compound, case, theory, remark, result
2H-MoTe2 (space group P63/mmc) with Re replacing 3.12% of the Mo atoms (4.1×10²⁰ cm⁻³), "bulk layered host, neutral dopants in periodic supercell geometry, lattice held at undoped r2SCAN+rVV10 values, site sym. mm2, w/o SOC", LAK on r2SCAN+rVV10 geometries, "not checked against measurements; another form is close in energy, and other methods may prefer it", "shift due to doping of the lowest-energy minority-spin level arising from the splitting of the valence band maximum (VBM) -0.158 eV; minority-spin spectral weight carried by the lowest level arising from the splitting of the valence band maximum (VBM) 12 %; ΔE_VBM (doped − undoped, 2nd-lowest sublevel, minority spin) 0.015 eV; host VBM character of the second-lowest VBM-derived minority-spin level 87 %"
4H-SiC (P63mc) with Mg on 6.25% of the C sites (3.0×10²¹ cm⁻³), "periodic array of neutral dopants, site beside 4 Si (quasi-cubic), at the undoped r2SCAN lattice, site symmetry 1, no spin-orbit coupling", DFT-r2SCAN, "not checked against measurements; the structure may be peculiar to so small a cell; another form is close in energy, and other methods may prefer it", energy shift upon doping of the lowest component of the split valence band maximum -0.227 eV; weight of the lowest split VBM level in the spectral function 39 %; doping-induced shift of the second-lowest sublevel of the split valence band edge -0.171 eV; SW of the 2nd-lowest VBM sublevel 32 %
diamond (Fd-3m) with N on 3.12% of the C sites (5.5×10²¹ cm⁻³), "periodic array of neutral dopants, at the undoped r2SCAN lattice, site symmetry 3m, no spin-orbit coupling", TASK on r2SCAN geometries, not checked against measurements, "shift due to doping of the lowest-energy minority-spin level arising from the splitting of the valence band maximum (VBM) -0.207 eV; minority-spin spectral weight carried by the lowest level arising from the splitting of the valence band maximum (VBM) 65 %; ΔE_VBM (doped − undoped, 2nd-lowest sublevel, minority spin) 0.283 eV; host VBM character of the second-lowest VBM-derived minority-spin level 29 %"
arsenic-doped R3m InGaZnO4 with a dopant concentration of 1.4×10²¹ cm⁻³ (11.1% of the zinc sites), "layer-segregated Ga–Zn crystal, periodic neutral dopants, host r2SCAN lattice, Wyckoff site symmetry 1, SOC off", TASK on r2SCAN geometries, "not checked against measurements; another form is close in energy, and other methods may prefer it", energy shift upon doping of the lowest component of the split valence band maximum -0.302 eV; weight of the lowest split VBM level in the spectral function 13 %; doping-induced shift of the second-lowest sublevel of the split valence band edge -0.045 eV; SW of the 2nd-lowest VBM sublevel 32 %; shift of the third-lowest valence-band-edge sublevel upon doping 0.109 eV; spectral weight of the third-lowest split valence-band-edge level 21 %
BAs (F-43m) with Mg on 6.25% of the B sites (2.3×10²¹ cm⁻³), "periodic array of neutral dopants, at the undoped r2SCAN lattice, no spin-orbit coupling", HSE06 on r2SCAN geometries, not checked against measurements, energy shift upon doping of the lowest component of the split valence band maximum -1.213 eV; weight of the lowest split VBM level in the spectral function 19 %; doping-induced shift of the second-lowest sublevel of the split valence band edge 0.492 eV; SW of the 2nd-lowest VBM sublevel 76 %
cubic BN (F-43m) containing 1.3×10²¹ cm⁻³ substitutional C on N sites (1.56% site fraction), "ordered neutral dopants, r2SCAN lattice parameters of the pristine host, site symmetry 3m, spin-orbit coupling neglected", TASK on r2SCAN geometries, "not checked against measurements; another form is close in energy, and other methods may prefer it", "shift due to doping of the lowest-energy minority-spin level arising from the splitting of the valence band maximum (VBM) -0.599 eV; minority-spin spectral weight carried by the lowest level arising from the splitting of the valence band maximum (VBM) 10 %; ΔE_VBM (doped − undoped, 2nd-lowest sublevel, minority spin) -0.265 eV; host VBM character of the second-lowest VBM-derived minority-spin level 21 %; minority-spin ΔE of the third-lowest split VBM level relative to the undoped VBM 0.187 eV; spectral weight, third-lowest split VBM level, minority spin 56 %"
2H-MoS2 (P63/mmc) with Zr on 2% of the Mo sites (3.7×10²⁰ cm⁻³), "bulk layered crystal, periodic array of neutral dopants, at the undoped r2SCAN+rVV10 lattice, no spin-orbit coupling", LAK on r2SCAN+rVV10 geometries, "not checked against measurements; its carriers just fill a band of the ordered array, and might be free in a random alloy", energy shift upon doping of the lowest component of the split valence band maximum -0.423 eV; weight of the lowest split VBM level in the spectral function 12 %; doping-induced shift of the second-lowest sublevel of the split valence band edge 0.089 eV; SW of the 2nd-lowest VBM sublevel 86 %
"chlorine-doped TiO2 in the anatase (I41/amd) structure (Cl on 1.56% of O sites, 9.1×10²⁰ Cl atoms per cm³)", "neutral-dopant supercell, cell held at the pristine r2SCAN lattice, mirror-only site symmetry, spin-orbit coupling omitted", TASK on r2SCAN geometries, "not checked against measurements; another form is close in energy, and other methods may prefer it", energy shift upon doping of the lowest component of the split valence band maximum -0.092 eV; weight of the lowest split VBM level in the spectral function 24 %; doping-induced shift of the second-lowest sublevel of the split valence band edge -0.022 eV; SW of the 2nd-lowest VBM sublevel 62 %
selenium-doped R3m InGaZnO4 with a dopant concentration of 1.4×10²¹ cm⁻³ (11.1% of the gallium sites), "Ga/Zn layer-ordered crystal, periodic neutral dopants on C_s sites, pristine r2SCAN cell, no SOC", DFT-r2SCAN, "not checked against measurements; another form is close in energy, and other methods may prefer it", "shift due to doping of the lowest-energy minority-spin level arising from the splitting of the valence band maximum (VBM) -0.158 eV; minority-spin spectral weight carried by the lowest level arising from the splitting of the valence band maximum (VBM) 8 %; ΔE_VBM (doped − undoped, 2nd-lowest sublevel, minority spin) 0.001 eV; host VBM character of the second-lowest VBM-derived minority-spin level 84 %"
germanium (space group Fd-3m) substitutionally doped with manganese to 6.8×10²⁰ atoms/cm³ (1.56 atomic percent), "periodic neutral impurities, r2SCAN lattice of the undoped host, spin-orbit coupling neglected, conduction band minimum taken at the L point", TASK on r2SCAN geometries, not checked against measurements; its carriers are neither clearly free nor bound; the valence band edge is ill-defined, "majority-spin VB edge shift (doped − undoped), lowest split level -0.620 eV; weight of the valence band maximum (VBM) state in its lowest split level, majority spin 27 %; majority-spin VB edge shift (doped − undoped), second-lowest split level 0.430 eV; majority-spin spectral weight of the second-lowest level of the split valence band edge 71 %"
diamond (Fd-3m) with Bi on 1.56% of the C sites (2.8×10²¹ cm⁻³), "periodic array of neutral dopants, at the undoped r2SCAN lattice, no spin-orbit coupling", HSE06 on r2SCAN geometries, not checked against measurements, energy shift upon doping of the lowest component of the split valence band maximum -1.344 eV; weight of the lowest split VBM level in the spectral function 19 %; doping-induced shift of the second-lowest sublevel of the split valence band edge 0.301 eV; SW of the 2nd-lowest VBM sublevel 75 %
InAlP2 (P-4m2) with Cd on 3.12% of the Al sites (3.4×10²⁰ cm⁻³), "ordered alloy, periodic array of neutral dopants, at the undoped r2SCAN lattice, no spin-orbit coupling", TASK on r2SCAN geometries, not checked against measurements, energy shift upon doping of the lowest component of the split valence band maximum -0.345 eV; weight of the lowest split VBM level in the spectral function 9 %; doping-induced shift of the second-lowest sublevel of the split valence band edge 0.065 eV; SW of the 2nd-lowest VBM sublevel 89 %